* pristine Si(100) in the p(2×2) buckled-dimer reconstruction after an uptake of 1.7 HBr nm⁻², recoil ejection of Br from the surface, outward normal impulse on an outermost bromine atom bound to 1 surface silicon atom, 1.18 nm² simulation cell at 0 K: r2SCAN meta-GGA (remark: Bader's method divides the host's own bonds unreliably) average net atomic charge (Bader) per Si atom bonded to it before the recoil is applied 0.51 e